Computed values

According to r2SCAN with HSE06 band edges, interstitial N in GaAlN2 (Pmc21) (remark: further charges may be stable) has an acceptor ionization energy (0/−) of 2.87 eV and a charge-state transition level (0/−) under the CBM of 1.51 eV.

According to r²SCAN, the (10-11) surface of KPO2NH (R-3) (ending in O over KO, from the bulk band edges) has an ionisation energy of 6.82 eV.

According to r2SCAN+rVV10 with HSE06 band edges, lithium substituting for mercury (LiHg) in Sn2HgMgAs4 (I-4, No. 82) (in the growth that favours it most) has a charge-state 0 formation energy (E_F at the VB maximum) of 0.74 eV and a charge-state -1 formation energy (E_F at the VB maximum) of 0.75 eV.

At the r2SCAN with HSE06 band edges level, antimony substituting for tin (SbSn) in SnAl4O7 (Pmn21, No. 31) (remark: further charges may be stable) shows a charge-state transition level (+/0) referenced to the VBM of 3.09 eV, a donor ionization energy (+/0) of 1.58 eV, an acceptor ionization energy (0/−) of 3.75 eV and a charge-state transition level (0/−) under the CBM of 0.92 eV.

At the r2SCAN+rVV10 with HSE06 band edges level, Bi vacancy in Bi2OS2 (P4/nmm) (site 2c at 0.25 0.25 0.63, in the growth that favours it most) (remark: further charges may be stable) shows a formation energy with the Fermi level at midgap of 1.51 eV.

At the r²SCAN level, a (210)-oriented PuSi surface (Pnma, No. 62) (Si-terminated, with Pu beneath) shows an on-site magnetic moment μ of the outermost Pu atoms of 5.12 μ_B.

At the r2SCAN with HSE06 band edges level, Te on Ge's site in Ge(TeO3)2 (P21/c) (remark: further charges may be stable) shows a charge-state transition level (2+/0) referenced to the VBM of 2.75 eV and a charge-state transition level (2+/0) under the CBM of 2.63 eV.

According to DD-RSH-CAM, a missing tellurium atom (VTe) in Cd5TeS4 (I-4m2, No. 119) has a charge-state transition level (2+/0) referenced to the VBM of 1.05 eV and a charge-state transition level (2+/0) under the CBM of 0.72 eV.

According to HSE06, the (01-12) surface of FeIn(BO3)2 (R-3) (ending in half a plane of B2O2 over 2 O, from the bulk band edges) has an EA of 4.99 eV.

According to r2SCAN with HSE06 band edges, aluminum on the zinc site (AlZn) in AlZnLa3S7 (P63, No. 173) (in the growth that favours it most) has a charge-state +1 formation energy (E_F at the VB maximum) of -1.41 eV, a charge-state 0 formation energy (E_F at the VB maximum) of 0.84 eV and a charge-state -1 formation energy (E_F at the VB maximum) of 3.45 eV.

At the r2SCAN+rVV10 with HSE06 band edges level, fluorine substituting for tellurium (FTe) in InAgGeTe4 (I-4, No. 82) (in the growth that favours it most) shows a formation energy with the Fermi level at midgap of 1.35 eV.

At the r²SCAN level, a neutral missing magnesium atom (VMg) in β-NaFeO2-type SnMgN2 (Mg-rich) shows an E_f (unrelaxed) of 7.70 eV and a change in net magnetisation of 2 μ_B.